First-principles data

| formula | space group | case | theory | remark | result |
|---|---|---|---|---|---|
| amorphous Ga2O3 | - | Ga atom (bonded to 4 O; 2.77 Å from the defect) at interstitial H (charge +1; as a hydroxyl; nearest metals Ga at 2.5 Å, Ga at 2.7 Å, Ga at 2.8 Å, Ga at 2.8 Å and Ga at 2.8 Å) | r2SCAN | such values missed their lab check; a learned potential made the glass | ⁷¹Ga QCC (C_Q) 25.5 MHz; asymmetry parameter η of the electric field gradient tensor 0.49 |
| *CH3CH(CH3)CH3 → *CH3C(CH3)CH3 + *H on t-WSi2(112) (tetragonal phase, Si-terminated) | - | - | RPBE//rev-vdW-DF2 | - | TS energy vs. gas-phase reactant 1.84 eV |
| the aqueous cleavage of the Si-O bond of Si(OH)3-OSiH3 (a cluster model of SiO2) by acetic acid | - | 3 further explicit waters, etchant at 1 mol/L, an alternative to the lowest path found, associative path | r2SCAN-D4/SMD//B3LYP-D4 | this method missed its lab check | activation free energy at 25 °C (largest rise from the reactants or any earlier minimum) 78.0 kJ mol⁻¹ |
| reaction Al(hfac)* → Al* + hfac* on Rh(211) | - | hfac: hexafluoroacetylacetonate | r2SCAN+rVV10//rev-vdW-DF2 | the same calculation in rev-vdW-DF2 missed its lab check; a much lower path may exist; the slab's lower magnetic state isn't used | reaction barrier measured from the adsorbed reactant 1.90 eV |
| unpassivated silicon (100) in the p(2×2) tilted-dimer structure | - | surface Si atom (bonded to 3 Si, and to Cl of the adsorbate; 0.6 Å below the adsorbate-free surface's top heavy atom; one of 2 alike) beside intact adsorbed HfCl4, θ = 0.85 nm⁻² | r2SCAN on r2SCAN+rVV10 geometries | at best metastable, as a reacted form is lower | ground-state Bader charge of Si -0.01 e; Bader charge on Si in the core-hole state, including the charge of the hole -0.76 e |
| N DB with two Si back bonds and one Ga back bond near the Si3N4/GaN interfaces on the polar faces | - | 1.4 Å into the amorphous Si3N4 from interface 1, the Ga face, (0001), of GaN against Si3N4, total charge +1, reaction: N-H + H on an anion → bare N + H2 | HISS | one path at one site in one model; a lower spin state wasn't relaxed; not checked against measurements | forward activation energy 5.47 eV |
| (0001)-oriented graphite | - | one impact of a neutral 30 eV Ar atom, incident along the normal, aimed at a point 0.1 Å from the highest C atom, on a line that passes 0.10 Å from C at the top and 1.36 Å from C at the top, slab at 0 K, depths below the host's highest atom, negative above it | r2SCAN molecular dynamics | one trajectory, not a mean | depth of the impinging particle after 67.8 fs of simulation time -1.07 Å; depth of the impinging particle after 83.1 fs of simulation time -1.75 Å; depth of the impinging particle after 95.7 fs of simulation time -2.40 Å; depth of the impinging particle after 108 fs of simulation time -3.05 Å |
| polar Pca2₁ ZrO2 containing Al on 6.25% of cation sites together with compensating O-site vacancies on 1.56% of O sites | - | εxx = εyy = +2% referred to the polar phase's (111) plane, this phase's own lowest-energy orientation, one SQS realization, Zr30Al2O63 | HSE06 on r2SCAN+rVV10 geometries | not checked against measurements; the polar phase is strongly distorted; the best-oriented polar phase is strongly distorted | energy above the polar Pca2_1 film 0.0 meV per formula unit |
| zinc-blende SiGe | F-43m | interstitial Cu, an ordered alloy, charge 0, spin 1/2, about Td symmetry, nucleus: Si with 4 Ge at 2.40 Å, 7.21 Å from the atom with the most spin, mean of 4 alike | DD-PBE0 on HSE06 geometries | probably depends on the cell's size; rough, as it's sensitive to the k-mesh; the isotropic part lacks core polarization | ²⁹Si Fermi contact term -9.56 MHz; anisotropic ²⁹Si hyperfine constant b (A∥ = a + 2b) -0.07 MHz |
| perovskite BaZrO3 with 1 Ca for Ba in 8 formula units | - | stress-free, space group Pm, pseudocubic axes a ≤ b ≤ c | PBEsol | the same calculation in PBEsol on the r2SCAN+rVV10 structure missed its lab check | ε∞,aa 4.88; relative permittivity at optical frequencies for E ∥ b 4.87; high-frequency dielectric constant along c 4.94 |
| indium cluster containing 5 atoms, supported on molybdenum(110) | - | no reaction with the surface | PBEsol | the same calculation in r2SCAN+rVV10 missed its lab check; a larger cell may hold a lower, longer shape | energy of the heaped or upright form less the flat-lying form 0.92 eV |
| bilayer of a-HfO2 on top of a-In2O3 | - | In atom (bonded to 5 O at 2.09 to 2.19 Å; 2.6 Å from the defect's centre; 2.4 Å into the amorphous In2O3 from the interface) at an O vacancy with added 2 H (charge +4; 2.1 Å into the amorphous In2O3 from the interface) in a stack | r2SCAN ΔSCF on HSE06 geometries | atoms' shifts narrowly missed their lab check; one small model of the interface; the passivant doesn't stay bonded at the defect | indium 3d binding energy minus its average over the interior of the amorphous In2O3 lacking the defect 0.27 eV |
| surface obtained from bare a-InGaZnO4 by exchanging 3.4 O per nm² for 2 Cl apiece | - | surface area of 1.16 nm² per cell | r2SCAN+rVV10 | a rebuilt layer, which a real surface needn't reach; one patch of a glass that a learned potential made | valence band maximum of the slab's upper half relative to vacuum -7.68 eV; LUMO level of the upper half of the slab relative to vacuum -5.74 eV |
| SiCl(CH3)3(ads) on W(110) | - | - | r2SCAN+rVV10//rev-vdW-DF2 | the same calculation in rev-vdW-DF2 missed its lab check | adsorption energy, with more negative values meaning stronger binding -0.79 eV; energy of formation from CH4(g), SiH4(g), HCl(g) and H2(g) -1.14 eV |
| amorphous Al2O3 surface bearing 7.2 OH groups per nm² | - | WOCl4 adsorbed, supercell area 1.11 nm², p_gas = 10 Pa | transition-state theory on ωB97M-V//r2SCAN+rVV10 | not checked against measurements; includes a surface proton's move; one patch of a glass that a learned potential made; the slab has a lower form | base-10 logarithm of the equilibrium fractional coverage of the intact adsorbate at 250 °C, without reactions 0.0 |
| polar orthorhombic (Pca21) Hf0.5Zr0.5O2 with Sc on 6.25% of the cation sites, compensating vacancies on 1.56% of the O sites and uncompensated vacancies on 1.56% of the O sites | - | stress-free, one quasi-random Hf15Zr15Sc2O62 cell | LDA | not checked against measurements | εr^S (static, mean) 22.9; mean optical dielectric constant 5.57; low-frequency dielectric constant along [100], the long axis, at constant strain 20.1; constant-strain static dielectric constant, b-axis component 24.2; low-frequency dielectric constant along [001], the polar axis, at constant strain 24.2 |
| gaseous Ir(dmae) | - | name: (2-dimethylaminoethoxo)iridium | ωB97M-V without VV10//ωB97X-D3(BJ) | - | dipole moment 4.89 D |
| intermediate in the aqueous cleavage of the Si-O bond of Si(OSiH3)(OH)2-OSiH3 (a cluster model of SiO2) by F⁻ with NH4⁺ | - | 3 further explicit waters, etchant at 1 mol/L, its parts already together, associative path; at this point: adduct | ωB97M-V/SMD//B3LYP-D4 | - | Wiberg bond index (WBI) for the Si-O bond to the departing group 0.52; net atomic charge of the silicon centre from intrinsic atomic orbitals 1.90 e; leaving-oxygen IAO charge -1.02 e; Wiberg bond index of the newly formed Si–F bond 0.48 |
| gaseous HfCpH | - | name: (cyclopentadienyl)hydridohafnium | B2GP-PLYP-D3(BJ)//ωB97X-D3(BJ) | not checked against measurements; a ground state's spin is unsure; a structure keeps a stray imaginary mode | vertical ionization energy 6.48 eV; AIE 6.14 eV |
| the reaction Co(acac)2* → Co(CH3C(O)CHC(CH2)O)(acac)* + H* on Al/Co-terminated CoAl(110) | - | acac: acetylacetonate | harmonic transition-state theory on r2SCAN+rVV10//rev-vdW-DF2 | the same calculation in rev-vdW-DF2 missed its lab check on barriers; may be bound too weakly, as this method favours another spin; the slab's lower magnetic state isn't used | log10 of the reactive sticking coefficient at 300 °C 0.0 |
| gas-phase reaction Bi(vinyl)3 → Bi(vinyl)2 + vinyl | - | - | CCSD(T)//PBE0-D3(BJ) | not checked against measurements | ΔH_diss(298 K) of the bond 238.0 kJ mol⁻¹ |
| 4H-silicon carbide | - | silicon–carbon divacancy (V_Si–V_C), 4H polytype, charge -1, spin 1/2, on the quasi-cubic site of C and the quasi-cubic site of Si, about Cs symmetry, nucleus: Si with 4 C at 1.82 to 1.90 Å, 1.82 Å from the atom with the most spin, mean of 2 alike | PBEsol on HSE06 geometries | a mean over unlike nuclei or directions | site spin magnetisation (Voronoi-cell integration) 0.010 electrons |
| perovskite SrTiO3 with 1 Zr for Ti in 4 formula units | - | (001) film clamped to the lattice of SrMoO3, space group P1, pseudocubic axes a ≤ b, single domain at 0 K and fixed strain | LDA | the same calculation in r2SCAN+rVV10 missed its lab check; for one orientation of the dopants; the cell is polar, so this may be a frozen ferroelectric's response; omits the quantum motion that keeps real SrTiO3 non-polar | orientationally averaged static dielectric constant 79.8; out-of-plane static κ 58.1; static relative permittivity along the a axis 83.2; static relative permittivity along the b axis 98.0; c-axis static κ 58.1 |
| initially clean Cu(110) after adsorption of 8.4 S atoms per nm² | - | reaction S(g) → S(surface), surface area of 0.72 nm² per cell | RPBE//r2SCAN+rVV10 | r2SCAN+rVV10 missed its lab check; a rebuilt layer, which a real surface needn't reach | integral reaction energy at this coverage, averaged from zero coverage -3.86 eV |